Computed values

Calculations on tetragonal GaIr2BaB in I4mm with r2SCAN yield a nearest neighbours (Ir–B) of 2.10 Å, a nearest neighbours (Ir–Ga) of 2.48 Å and a nearest neighbours (Ba–Ir) of 3.35 Å. Calculations on hexagonal Ca3Sr2Si7 in P-62m with r2SCAN yield a quadrupole coupling size (Ca) of 0.441 MHz and a highest NQR line (Ca) of 0.090 MHz. Calculations on BiCrNbO6 in Cmm2 with r2SCAN+U yield an elastic constant (C44) of 58.0 GPa, an elastic constant (C55) of 97.5 GPa and an elastic constant (C66) of 34.1 GPa. Calculations on monoclinic AgGa2O6As in C2/c with r2SCAN yield a nearest neighbours (As–O) of 1.68 Å, a nearest neighbours (Ga–O) of 1.85 Å and a nearest neighbours (Ag–O) of 2.36 Å. Calculations on monoclinic IrNi2Mg8 in C2/m with r2SCAN yield a colour CIELAB (L*) of 80, a colour CIELAB (a*) of 3, a colour CIELAB (b*) of -4 and a colour CIELAB (C*) of 5. Calculations on tetragonal InMgSc6 in P4/mmm with r2SCAN yield an absorption of a small sphere in water (400 to 700 nm) of 25 μm²/μm³ and an absorption of a small sphere in water (700 to 1350 nm) of 6.1 μm²/μm³. With r2SCAN+rVV10, we obtain for La3AgN in Cmcm a permittivity at 633 nm (ε1) of -5.9 and a permittivity at 633 nm (ε2) of 11. Calculations on monoclinic Sc4CTe2Se in P2/m with r2SCAN yield a states at the Fermi level per eV per atom of its element (Sc 3d) of 0.67, a states at the Fermi level per eV per atom of its element (C 2p) of 0.048, a states at the Fermi level per eV per atom of its element (Te 5s) of 0.003, a states at the Fermi level per eV per atom of its element (Te 5p) of 0.084 and a states at the Fermi level per eV per atom of its element (Se 4p) of 0.040. Calculations on orthorhombic AuPtCaSr in Amm2 with r2SCAN yield a volume of 26 Å³ per atom. With r2SCAN+rVV10, we obtain for monoclinic C14H10O6U in C2/m an elastic constant (C46) of 6.0 GPa. Calculations on triclinic AuICl6 in P-1 with r2SCAN+rVV10 yield a hole mass (at 20° from [1−1−1]) of 1.4 m_e, a hole mass (at 13° from [11−1]) of 2.9 m_e and a hole mass (at 22° from [101]) of 3.8 m_e. With r2SCAN, we obtain for orthorhombic Sn3CaSr6N2 in Cmmm a resistivity times mean free path along worst axis of 633 ×10⁻¹⁶ Ω m². Calculations on NaCaPuF6 in P3 with r2SCAN yield an electron density of states mass of 33 m_e, an effective density of conduction states at 300 K of 4.8e+21 per cm³, a distance to the next conduction band of its spin of 0.06 eV, a hole density of states mass of 34 m_e, an effective density of valence states at 300 K of 5e+21 per cm³ and a distance to the next valence band of its spin of 0.17 eV. With HSE06, we obtain for hexagonal HoGdH2I4 in P-6m2 (remark: 4f levels left out) a computed band gap of 3.7 eV. With r2SCAN+rVV10, we obtain for Ba2Bi2O2S3 in C2/m an energy above hull of 0.0 meV/atom, a cohesive energy of 4.48 eV/atom, a density of 6.20 g/cm³ and a formation energy with spin-orbit coupling of -1.680 eV/atom. Calculations on tetragonal WBaO4 with r2SCAN yield a field gradient Vzz (Ba) of -5.82 ×10²¹ V/m², a field gradient's asymmetry (Ba) of 0.00, a quadrupole coupling size (Ba) of 33.2 MHz, a highest NQR line (Ba) of 16.6 MHz, a field gradient Vzz (W) of 9.21 ×10²¹ V/m² and a field gradient's asymmetry (W) of 0.00. With r2SCAN, we obtain for tetragonal Zn3CuPt4La2 in P-4m2 a width of hyperbolic range of 0.00 eV and a mean interband ε2 from 800 to 2500 nm of 43. With r2SCAN, we obtain for NbMnCo4 in F-43m a site moments (Nb) of -0.55 μB, a site moments (Mn) of 3.64 μB and a site moments (Co) of 1.73 μB. Calculations on Ba3LaTe4 in Cmmm with r2SCAN+rVV10 yield a unscreened plasma energy of free electrons of 2.70 eV, a least unscreened plasma energy over polarisations of 2.58 eV, a lowest plasmon of 10.89 eV, an interband onset of 0.53 eV, a sunlight absorbed by an opaque piece of 77 % and a daylight through a 10 nm film of 90 %. Calculations on tetragonal Tl2RbFrCl8 in I-4 with r2SCAN+rVV10 yield a computed least direct gap of 2.93 eV, a computed band gap with spin-orbit coupling of 2.89 eV and a computed least direct gap with spin-orbit coupling of 2.89 eV. With r2SCAN, we obtain for tetragonal In7Pt2Sc in I4/mmm a mean Bader basin volume (Sc) of 13.2 Å³, a mean Bader basin volume (Pt) of 25.2 Å³ and a mean Bader basin volume (In) of 22.5 Å³. Calculations on hexagonal InTe in P63/mmc with r2SCAN+rVV10 yield a band centre from the Fermi level (filled shells, Te 5p) of -3.22 eV. With r2SCAN+U, we obtain for rhombohedral BaFe2O7B2 in R32 a field gradient Vzz (Ba) of -6.74 ×10²¹ V/m², a field gradient's asymmetry (Ba) of 0.01, a quadrupole coupling size (Ba) of 38.5 MHz, a highest NQR line (Ba) of 19.2 MHz, a field gradient Vzz (Fe) of -7.26 ×10²¹ V/m² and a field gradient's asymmetry (Fe) of 0.01. Calculations on monoclinic NpPb2Cl8 in C2/m with r2SCAN+rVV10 yield an electron mass (along b) of 8.5 m_e, an electron mass (at 9° from a) of 9.1 m_e and an electron mass (at 9° from the normal to the ab plane) of 22 m_e.